Simulation summary

hexagonal Hf5CuSb3 [P63/mcm, no. 193] by Ziman's formula (on r2SCAN's electron-phonon coupling, with PBEsol's spin-orbit correction) → temperature coefficient of the phonon-limited resistivity at room temperature (r2SCAN, with any spin-orbit correction) 0.349 % per K
tetragonal Ca4MgPb3 [I4/mcm, no. 140] by Ziman's formula (on r2SCAN's electron-phonon coupling, with PBEsol's spin-orbit correction) → temperature coefficient of the phonon-limited resistivity at room temperature (r2SCAN, with any spin-orbit correction) 0.348 % per K
TaMo2Be2 [P4/mbm] by Ziman's formula (on r2SCAN's electron-phonon coupling, with PBEsol's spin-orbit correction) → temperature coefficient of the phonon-limited resistivity at room temperature (r2SCAN, with any spin-orbit correction) 0.410 % per K
tetragonal Hf2Pd3Zn [P4mm, no. 99] by Ziman's formula (on r2SCAN's electron-phonon coupling, with PBEsol's spin-orbit correction) → temperature coefficient of the phonon-limited resistivity at room temperature (r2SCAN, with any spin-orbit correction) 0.347 % per K
rhombohedral Pt3Cd2In2 [R-3m, no. 166], spin-orbit: if heavy by Ziman's formula (on r2SCAN's electron-phonon coupling, with PBEsol's spin-orbit correction) → temperature coefficient of the phonon-limited resistivity at room temperature (r2SCAN, with any spin-orbit correction) 0.342 % per K
tetragonal Hf2Cd [I4/mmm, no. 139] by Ziman's formula (on r2SCAN's electron-phonon coupling, with PBEsol's spin-orbit correction) → temperature coefficient of the phonon-limited resistivity at room temperature (r2SCAN, with any spin-orbit correction) 0.346 % per K
orthorhombic Sc2HfN3 [Immm, no. 71], spin-orbit: if heavy by Ziman's formula (on r2SCAN's electron-phonon coupling, with PBEsol's spin-orbit correction) → temperature coefficient of the phonon-limited resistivity at room temperature (r2SCAN, with any spin-orbit correction) 0.513 % per K
tetragonal PdTl2 [I4/mcm, no. 140] by Ziman's formula (on r2SCAN's electron-phonon coupling, with PBEsol's spin-orbit correction) → temperature coefficient of the phonon-limited resistivity at room temperature (r2SCAN, with any spin-orbit correction) 0.338 % per K
cubic ScW2 [Fd-3m, no. 227], spin-orbit: if heavy by Ziman's formula (on r2SCAN's electron-phonon coupling, with PBEsol's spin-orbit correction) → temperature coefficient of the phonon-limited resistivity at room temperature (r2SCAN, with any spin-orbit correction) 0.359 % per K
Lu2CoGe6 [Amm2] by Ziman's formula (on r2SCAN's electron-phonon coupling, with PBEsol's spin-orbit correction) → temperature coefficient of the phonon-limited resistivity at room temperature (r2SCAN, with any spin-orbit correction) 0.354 % per K
Ni5Zn2Sn [Cmmm], spin-orbit: if heavy by Ziman's formula (on r2SCAN's electron-phonon coupling, with PBEsol's spin-orbit correction) → temperature coefficient of the phonon-limited resistivity at room temperature (r2SCAN, with any spin-orbit correction) 0.360 % per K
RuAuBe2 [Fm-3m] by Ziman's formula (on r2SCAN's electron-phonon coupling, with PBEsol's spin-orbit correction) → temperature coefficient of the phonon-limited resistivity at room temperature (r2SCAN, with any spin-orbit correction) 0.428 % per K
orthorhombic Hf3NiN [Cmcm, no. 63] by Ziman's formula (on r2SCAN's electron-phonon coupling, with PBEsol's spin-orbit correction) → temperature coefficient of the phonon-limited resistivity at room temperature (r2SCAN, with any spin-orbit correction) 0.374 % per K
tetragonal PbZr2O2 [I4/mmm, no. 139] by Ziman's formula (on r2SCAN's electron-phonon coupling, with PBEsol's spin-orbit correction) → temperature coefficient of the phonon-limited resistivity at room temperature (r2SCAN, with any spin-orbit correction) 0.362 % per K
Ti2SnSi3 [Pmmn] by Ziman's formula (on r2SCAN's electron-phonon coupling, with PBEsol's spin-orbit correction) → temperature coefficient of the phonon-limited resistivity at room temperature (r2SCAN, with any spin-orbit correction) 0.404 % per K
rhombohedral Hf2ZnAl3 [R-3m, no. 166] by Ziman's formula (on r2SCAN's electron-phonon coupling, with PBEsol's spin-orbit correction) → temperature coefficient of the phonon-limited resistivity at room temperature (r2SCAN, with any spin-orbit correction) 0.372 % per K